First-principles data

ring-opening step C6(ring, ad) → C6(chain, ad) on the Si-terminated NbSi2(10-12) slab, chain-C6: a chain of bare carbon atoms, ring-C6: a ring of bare carbon atoms
functional: r2SCAN+rVV10//rev-vdW-DF2
remark: not checked against measurements; the surface itself rearranges
reaction energy at infinite separation of the adsorbed species: -0.96 eV

reaction Ti(N(CH3)2)(NH3)* → Ti(N(CH3)2)(NH2)* + H* on N/Ti-terminated TiN(100)
functional: RPBE//rev-vdW-DF2
remark: this method puts whole depositions too far uphill
reaction energy at infinite separation of the adsorbed species: -0.69 eV

reaction MoCp(CO)2(NO)* → MoCp(CO)(NO)* + CO* on Mo(111)
functional: RPBE//rev-vdW-DF2
remark: this method puts whole depositions too far uphill
reaction energy at infinite separation of the adsorbed species: -0.59 eV

reaction CH3C(CH2)C(CH3)CH2O* → dmbd* + O* on Ru(10-15), dmbd: 2,3-dimethylbutadiene
functional: rev-vdW-DF2
remark: not checked against measurements
reaction energy at infinite separation of the adsorbed species: -1.27 eV

surface reaction H2O(ads) + O(ads) → 2 OH(ads) on Si-terminated TaSi2(10-12)
functional: optB88-vdW//rev-vdW-DF2
remark: not checked against measurements; the surface itself rearranges
reaction energy at infinite separation of the adsorbed species: -0.23 eV

dissociation of adsorbed SiH3Br into SiH2Br* and H* on Si-terminated t-MoSi2(112) (tetragonal)
functional: rev-vdW-DF2
remark: not checked against measurements
reaction energy at infinite separation of the adsorbed species: -1.09 eV

reaction Ir(hfac)* + H* → Ir* + Hhfac* on Ir(211), Hhfac: hexafluoroacetylacetone (enol), hfac: hexafluoroacetylacetonate
functional: RPBE//rev-vdW-DF2
remark: this method puts whole depositions too far uphill
reaction energy at infinite separation of the adsorbed species: 0.43 eV

hydroxylated monoclinic HfO2(-111) surface with terminal and bridging OH densities of 2.3 and 2.3 nm⁻², respectively, reaction O-H* + O-ZnEt* → (O)2Zn* + C2H6 (later ligand exchange; following O-H* + ZnEt2 → O-ZnEt* + C2H6; the grafted Zn is bonded to one O and one OH of the surface), A = 1.31 nm² per surface cell
functional: rev-vdW-DF2//r2SCAN+rVV10
remark: not checked against measurements
reaction energy to the separated products: 1.14 eV
reaction energy to the separated products at the best site found: 1.00 eV
surface reaction energy excluding product desorption: 0.83 eV
energy required to desorb the gaseous product: 0.31 eV